DFT results

crystal; symmetry; case; theory; remark; formation energy [eV]
Fe6CoPtNi4; Cm, #8; neutral Fe vacancy (V_Fe) (site 6 of 6), 36-atom supercell, referenced to the pure elements; MACE-MPA-0 (machine-learned potential); -; 1.60
Sc2MnNi2; C2/m; neutral Mn vacancy, 30-atom cell, from the pure elements; DFT (PBEsol); -; 1.16
HgZn7Se8; Pm, #6; neutral Se vacancy (V_Se) (site 5 of 8), 32-atom supercell, referenced to the pure elements; r2SCAN+D4; -; 2.35
TaMoFe4; F-43m; neutral Mo vacancy, 24-atom cell, from the pure elements; DFT (PBEsol); -; 2.90
CrF5 (chromium pentafluoride); C2/c, #15; neutral F vacancy (V_F) (site 3 of 3), Cr-rich environment, 36 atoms per supercell; r2SCAN+rVV10; -; -1.88
Mg2NiCu3; R-3m; neutral Ni-on-Cu antisite, 24-atom cell, from the pure elements; DFT (PBEsol); -; -0.03
In6N4PAs; P3m1; neutral P-on-In antisite (site 2 of 6), 36-atom cell, from the pure elements; MS1; doubtful: it includes the strain energy of another functional's geometry; 0.95
LaOs2B2; Fddd; neutral B vacancy, 30-atom cell, from the pure elements; r2SCAN+SOC; doubtful: it includes the strain energy of another functional's geometry; 3.41
SrCuInSe3; P21/m; neutral In vacancy, 24-atom cell, from the pure elements; vdW-DF3-opt2; doubtful: it includes the strain energy of another functional's geometry; 2.92
MgCuAs; Pnma, #62; neutral Mg vacancy (V_Mg) (8-fold site), 48-atom supercell, referenced to the pure elements; MS0; doubtful: it includes the strain energy of another functional's geometry; 0.82
Zr2Sn3Se10; C2/m, #12; neutral Zr self-interstitial (Zr_i), 30-atom supercell, referenced to the pure elements; revTPSS; doubtful: it includes the strain energy of another functional's geometry; -2.54
MgCdZn2O4; Cmmm, #65; neutral antisite Mg on the Cd sublattice (Mg_Cd), 32-atom supercell, referenced to the pure elements; PET-OMat-S (machine-learned potential); -; -3.56
Sc3BC3; P4/mmm, #123; neutral B vacancy (V_B), 28-atom supercell, referenced to the pure elements; HSE06 hybrid DFT; doubtful: it includes the strain energy of another functional's geometry; 2.34
FrRbSb3; Fmmm, #69; neutral Fr vacancy (V_Fr), 30-atom supercell, referenced to the pure elements; mBEEF; -; 1.86
HfZrTaSe6; -; neutral antisite Ta on the Hf sublattice (Ta_Hf) in a sheet, 36-atom supercell, referenced to the pure elements; DFT-LDA; -; 1.75
Mo3Pd13; Amm2, #38; neutral antisite Pd on the Mo sublattice (Pd_Mo) (next to 1 Mo and 11 Pd), Mo-rich environment, 32 atoms per supercell; HSE06 hybrid DFT; doubtful: it includes the strain energy of another functional's geometry; -0.05
ScCuIn; P6_3/mmc, #194; neutral In vacancy (V_In), 36-atom supercell, referenced to the pure elements; DFT (PBEsol); -; 2.32
La2Pd5Ge2; P4/mmm, #123; neutral La vacancy (V_La) (12-fold site), 36-atom supercell, referenced to the pure elements; BEEF-vdW; doubtful: it includes the strain energy of another functional's geometry; 3.61
YIrGe; Pnma, #62; neutral Ir vacancy (V_Ir), 24-atom supercell, referenced to the pure elements; HSE06 hybrid DFT; doubtful: it includes the strain energy of another functional's geometry; 2.56
BiAsSe3; -; neutral As-on-Se antisite (next to 3 As and 3 Bi) in a sheet, 45-atom cell, from the pure elements; MACE-MPA-0 (machine-learned potential); -; 0.64
Ga7AlN5As3; Cm, #8; neutral antisite Ga on the As sublattice (Ga_As) (site 1 of 3), 32-atom supercell, referenced to the pure elements; HSE06 hybrid DFT; doubtful: it includes the strain energy of another functional's geometry; 1.47
HfZrAu2Ge4; P4mm, #99; neutral antisite Au on the Hf sublattice (Au_Hf), 32-atom supercell, referenced to the pure elements; r2SCAN+SOC; doubtful: it includes the strain energy of another functional's geometry; 3.20
Si6CGe5; C222, #21; neutral interstitial O atom (O_i), 24-atom supercell, referenced to the pure elements; SevenNet-0+D3(BJ) (machine-learned potential); -; -2.08
La2RuFeSi4; Amm2, #38; neutral Ru vacancy (V_Ru), 32-atom supercell, referenced to the pure elements; PET-OMat-S (machine-learned potential); -; 2.00